Computed values

| formula | case | theory | remark | energy relative to AbBcBbA BcCaCcB stacking at 2 V/nm [meV per unit cell] |
|---|---|---|---|---|
| a parallel bilayer of MoSi2N4 midway between AbBcBbA BcCaCcB and AbBcBbA CaAbAaC stacking | sites lettered from the bottom, anions in capitals, in an applied vertical field D/ε0, positive upward, atoms held fixed | DFT-LDA | not checked against measurements | 10.81 |